When Sb_Si in NiCo₃Si₈ [Pm3̄m] (1 in every 16 substituted) is calculated with DFT (LDA), the lattice constant a is 5.354 Å, the mean distance from the doped site to its 4 nearest neighbours is 2.395 Å and the change in volume per atom is 3.370 %.